Compound  Symmetry  System  Functional  Result
LiTaOsGe  F-43m  -  MS0  ΔH$_{f}$ -0.39 eV per atom
YPtAu$_{2}$  No. 139  -  DFT-r2SCAN  V/N 18.8 Å^3/atom
RuIrNiAl3  P4mm  -  SevenNet-l3i5 (machine-learned potential)  V/N 13.2 Å^3/atom
Ti$_{2}$NAs  No. 160  -  DFT-PBEsol  electron-phonon resistivity at 300 K 20.9 uOhm cm
Tl3VO4  Imm2  -1.5% uniaxial strain along [100]  DFT-r2SCAN  softest optical mode frequency at q = 0 (negative if unstable) 26.15 1/cm; average electronic part of the relative permittivity 5.213; orientationally averaged refractive index in the long-wavelength limit 2.283
CdMg2Se2Te  Cmc21  -  DFT-PBEsol  hole effective mass (harmonic mean over directions) 0.424 mₑ; Voigt–Reuss–Hill shear modulus 13.65 GPa; isotropic Young's modulus in the Voigt–Reuss–Hill (VRH) scheme 37.16 GPa; Hill-averaged Poisson ratio 0.361; polycrystalline longitudinal sound velocity 3.828 km s⁻¹
ordered Mg$_{0.75}$Hg$_{0.25}$O  No. 25  -  DFT-PBEsol  softest optical mode frequency at q = 0 (negative if unstable) 31.05 1/cm
BaMgSe2  Pmmn  -  DFT-PBEsol  hole effective mass (harmonic mean over directions) 0.596 mₑ; Voigt–Reuss–Hill shear modulus 22.11 GPa; isotropic Young's modulus in the Voigt–Reuss–Hill (VRH) scheme 56.93 GPa; highest Γ-point phonon frequency of the simulation cell 287.6 1/cm; Hill-averaged Poisson ratio 0.288; polycrystalline longitudinal sound velocity 3.954 km s⁻¹